WS2 (dopant: Nb, doping density: 10^19.8/cm³, growth: 1100 °C at anion share 0.76) | HSE06 with charged-cell correction | acceptor ionisation energy 0.177 eV
CuScO2 (dopant: Mg, doping density: 10^20.7/cm³, growth: 1100 °C at anion share 0 and Cu share 1) | VASP (PBEsol with hybrid band edges) | acceptor ionisation energy 0.256 eV
CdTe (dopant: P, doping density: 10^18.3/cm³, growth: 1000 °C at anion share 0.2) | HSE (33% exact exchange) with PBEsol spin-orbit shift | acceptor ionisation energy 0.0498 eV
GaP with 30% GaAs, doped with 10^16.6 cm⁻³ Be, grown at 750 °C with anion share 0.4 | HSE (33% exact exchange) with charged-cell correction | acceptor ionisation energy 0.0336 eV
GaN (dopant: Mg, doping density: 10^15.8/cm³, growth: 1400 °C at anion share 1) | HSE (33% exact exchange) | acceptor ionisation energy 0.461 eV
solid solution of 40 mol% GaAs in GaP, Be-doped at a level of 10^19.24 cm⁻³, grown under hydrogen (10^−2 bar, 1000 °C, anion share 0.65) and thermally annealed at 500 °C | HSE (33% exact exchange) with charged-cell correction | acceptor ionisation energy 0.0317 eV
GaSb, doped with 10^20.03 cm⁻³ Zn, grown at 400 °C with anion share 0.85 and 10^−3 bar of hydrogen, annealed at 400 °C | HSE (33% exact exchange) with PBEsol spin-orbit shift | acceptor ionisation energy 0.0106 eV
3% GaN-alloyed AlN:Mg (N_Mg = 10^15.8 cm⁻³, T_growth = 1100 °C, anion share = 1) | HSE (33% exact exchange) | acceptor ionisation energy 0.895 eV
15% ZnTe-alloyed ZnSe:Li (N_Li = 10^18.2 cm⁻³, T_growth = 1000 °C, anion share = 1) | HSE (33% exact exchange) with PBEsol spin-orbit shift | acceptor ionisation energy 0.0764 eV
Ga-doped Ge (10^19.7 cm⁻³) grown at 900 °C | HSE (25% exact exchange in Si, 33% in Ge) | acceptor ionisation energy 0.00983 eV
ZnTe, doped with 10^19.66 cm⁻³ P, grown at 1000 °C with anion share 0.22 | HSE (33% exact exchange) with Kumagai-Oba correction | acceptor ionisation energy 0.0447 eV
CuGaSe2 (dopant: Be, doping density: 10^16.5/cm³, growth: 350 °C at anion share 1 and Cu share 1) | VASP (PBEsol) | acceptor ionisation energy 0.0408 eV | log10 of the compensating charge concentration in cm⁻³ 16.84 | dopant supersaturation -0.364 eV
3C-SiC grown at T = 1200 °C with anion share 0.9 and doped with Al to a concentration of 10^16.5 cm^-3 | HSE06 defect energies with charge correction | acceptor ionisation energy 0.0999 eV
SnO (dopant: Na, doping density: 10^17/cm³, growth: 295 °C at anion share 1) | HSE (33% exact exchange) with charged-cell correction | acceptor ionisation energy 0.0606 eV
BAs grown in a hydrogen ambient (10^−2 bar, 750 °C, anion share 1) with Be at a doping level of 10^19.3 cm⁻³ and given a post-growth anneal at 750 °C | HSE (25% exact exchange, 33% in cubic BN) | acceptor ionisation energy 0.0488 eV
ZnSe grown in a hydrogen ambient (10^0 bar, 550 °C, anion share 0) with N at a doping level of 10^16.5 cm⁻³ and given a post-growth anneal at 550 °C | HSE (33% exact exchange) | acceptor ionisation energy 0.0820 eV
solid solution of 47 mol% GaAs in InAs, Zn-doped at a level of 10^19.3 cm⁻³, grown under hydrogen (10^−1 bar, 600 °C, anion share 0.9) and thermally annealed at 400 °C | HSE (33% exact exchange) with PBEsol spin-orbit shift | acceptor ionisation energy 0.0198 eV
CuI, doped with 10^15 cm⁻³ Li, grown at 150 °C with anion share 0.85 | HSE (33% exact exchange) with PBEsol spin-orbit shift | acceptor ionisation energy 0.150 eV
Ge with 45% Si, doped with 10^19.5 cm⁻³ Ga and 10^20 cm⁻³ Sn, grown at 600 °C | HSE (25% exact exchange in Si, 33% in Ge) | acceptor ionisation energy 0.0285 eV
Cu2O grown in a hydrogen ambient (10^0 bar, 910 °C, anion share 1) with Na at a doping level of 10^18 cm⁻³ and given a post-growth anneal at 600 °C | Our DFT code (r²SCAN) (remark: hydrogen from H2 or its compound with the anion, whichever gives it the lower chemical potential) | acceptor ionisation energy 0.145 eV | log10 of the compensating charge concentration in cm⁻³ 16.3
GaP, doped with 10^15.6 cm⁻³ Be, grown at 750 °C with anion share 0 | HSE (33% exact exchange) defect calculations | acceptor ionisation energy 0.0392 eV
CuGaO2 (dopant: Mg, doping density: 10^17.1/cm³, growth: 1100 °C at anion share 0.62 and Cu share 1) | VASP (PBEsol) | acceptor ionisation energy 0.452 eV | log10 of the compensating charge concentration in cm⁻³ 17.46
CuInSe2 (dopant: Zn, doping density: 10^19/cm³, growth: 950 °C at anion share 0.85 and Cu share 1) | Our DFT code (r²SCAN) | acceptor ionisation energy 0.0386 eV | log₁₀ of the solubility C_sol in cm⁻³ 21.44 | dopant supersaturation -0.637 eV
BP with 15% BAs, doped with 10^20.4 cm⁻³ Ge, grown at 725 °C with anion share 0.6 | Our DFT code (r²SCAN) | acceptor ionisation energy 0.0859 eV
CuBr with 30% CuI, doped with 10^16 cm⁻³ Li, grown at 100 °C with anion share 0.7 | HSE (33% exact exchange) with PBEsol spin-orbit shift | acceptor ionisation energy 0.212 eV
4H-SiC crystal grown in hydrogen (10^−1 bar, 2175 °C, anion share 1) with Al incorporated at 10^19.3 cm⁻³ | HSE06 with charged-cell correction (remark: hydrogen from H2 or its compound with the anion, whichever gives it the lower chemical potential) | acceptor ionisation energy 0.213 eV
ZnTe grown in a hydrogen ambient (10^0 bar, 930 °C, anion share 0.5) with P at a doping level of 10^17.4 cm⁻³ and given a post-growth anneal at 400 °C | HSE (33% exact exchange) with PBEsol spin-orbit shift | acceptor ionisation energy 0.0447 eV
BAs grown in a hydrogen ambient (10^−3 bar, 775 °C, anion share 0.5) with Be at a doping level of 10^19.42 cm⁻³ and given a post-growth anneal at 575 °C | HSE (25% exact exchange, 33% in cubic BN) | acceptor ionisation energy 0.0488 eV
SnSe (dopant: Na, doping density: 10^20.25/cm³, growth: 495 °C at anion share 0.7) | HSE (33% exact exchange) | acceptor ionisation energy 0.00300 eV
AlN with 4% GaN, doped with 10^16 cm⁻³ Mg, grown at 1150 °C with anion share 1 | VASP (PBEsol) | acceptor ionisation energy 0.251 eV
InP (dopant: Mg, doping density: 10^15.4/cm³, growth: 600 °C at anion share 0.7) | HSE (33% exact exchange) defect calculations | acceptor ionisation energy 0.0331 eV
GeO2 grown in a hydrogen ambient (10^0 bar, 1300 °C, anion share 1) with Ga at a doping level of 10^18 cm⁻³ and given a post-growth anneal at 1300 °C | VASP (PBEsol with hybrid band edges) (remark: hydrogen from H2 or its compound with the anion, whichever gives it the lower chemical potential) | acceptor ionisation energy 0.178 eV